Simulation summary

| compound | space group | case | functional | result | experimental value |
|---|---|---|---|---|---|
| monoclinic In<sub>2</sub>AlGaSe<sub>2</sub>Te<sub>2</sub> | #6 | freestanding sheet, 2L | HSE06@PBE | calculated lowest direct band-gap energy E<sub>dir</sub> 1.493 eV | - |
| wurtzite CdSe | #186 | (10-10) surface, slab thickness = 3.7 Å | HSEsol | calculated bandgap 2.67 eV | bulk CdSe (P63mc): band gap = 1.7 eV (bulk) |
| trigonal ZrMo<sub>2</sub>O<sub>8</sub> | #164 | - | PBE+D3(BJ) | average high-frequency dielectric constant 4.017; orientationally averaged refractive index in the long-wavelength limit 2.004; refractive index difference n<sub>e</sub> − n<sub>o</sub> -0.182 | - |
| trigonal Hf<sub>2</sub>ZrC<sub>3</sub> | #164 | neutral missing Hf atom (VHf), 24-atom supercell, elemental reference states | MACE-MPA-0 (machine-learned potential) | E<sub>form</sub> 8.24 eV | - |